DFT results

[r2SCAN] CsCl-type NiAl(110) with 7.5 H atoms per nm², deposited at random and annealed, mean of 2 samples, 93 Å² surface cell (remark: the samples are probably one ordered structure): mean length of the Ni–H bonds joining the added atoms to the substrate = 1.71 Å